DFT results

OFR2 run on Y6GaTe5 in C2/m, No. 12, substitutional lanthanum impurity at the yttrium site (site 1 of 2), 1 in 18 finished: average DOS within approximately ±0.4 eV of the Fermi level = 0.444 states/eV per atom
HISS run on Mg6Ir2Ag in P-3m1 finished: average DOS within approximately ±0.2 eV of the Fermi level = 0.354 states/eV per atom
HSE03 run on TaIr in Pmma, No. 51, substitutional indium impurity at the tantalum site (site 1 of 2), 1 in 12 finished: average DOS within approximately ±0.4 eV of the Fermi level = 0.614 states/eV per atom
DFT-r2SCAN run on W2Mo in C2/m, No. 12, substitutional manganese impurity at the tungsten site (next to 6 Mo and 2 W), 1 in 16 finished: a-axis length = 4.464 Å, b = 13.39 Å, unit cell dimension c = 3.157 Å, average distance from the dopant site to its 8 nearest neighbors = 2.740 Å, volume change per atom = -0.592 %
DFT-PBEsol run on IrCo2Al, (110) thin film, about 7 Å thick, with Cu for the outermost Al finished: average DOS within approximately ±0.2 eV of the Fermi level = 1.361 states/eV per atom, spin polarisation in the vicinity of the Fermi level = -25.58 %, largest local spin magnetic moment μ_spin = 1.306 μB
DFT-PBEsol run on Nb2W2Mo3 in C2/m, No. 12 (remark: without LO-TO splitting) finished: highest Γ-point phonon frequency = 275 1/cm
PBEsol+D3(BJ)-ATM run on MgZrRhAl in F-43m, Si substituting for Al, 1 in 8 finished: ΔE_sub = 0.43 eV
DFT-PBEsol run on triiron aluminide, (10-10) thin film, about 9 Å thick ({10-10} on the underlying hexagonal axes), with Mn for the outermost Fe finished: mean nearest-neighbor separation = 2.386 Å, separation of the outermost nuclei along the surface normal = 7.307 Å, nearest-neighbor distance between a substituted site and the rest of the film = 2.277 Å
DFT-PBEsol run on BeGeN2(100) in Pna21, No. 33, 12.9 Å film finished: CBM depth below vacuum = 4.15 eV
r2SCAN+SOC run on Pd4NiCuSn2 in Pmmm, No. 47 finished: average DOS within approximately ±0.4 eV of the Fermi level = 0.384 states/eV per atom
WC run on Ba2MgH6 in P-3m1 finished: calculated energy band gap = 2.76 eV
HSEsol run on Ti3Al7 in P-1 finished: average DOS within approximately ±0.4 eV of the Fermi level = 0.342 states/eV per atom
DFT-HSE06 run on La5YSb6 in C2/m, No. 12, neutral interstitial copper, 36-atom cell, from the pure elements (remark: doubtful: it includes the strain energy of another functional's geometry) finished: E_form = -0.07 eV
DFT-PBEsol run on Fr3HF2 in P-3m1, No. 164 finished: harmonic average of the effective mass of holes over crystal directions = 6.242 m₀
AM05 run on Sr3AlO in Pm-3m, No. 221 finished: average DOS within approximately ±0.4 eV of the Fermi level = 0.700 states/eV per atom
HISS run on CuGe3As4 in Pmn21, No. 31, substitutional gallium impurity at the arsenic site (site 1 of 3), 1 in 16 finished: average DOS within approximately ±0.4 eV of the Fermi level = 0.229 states/eV per atom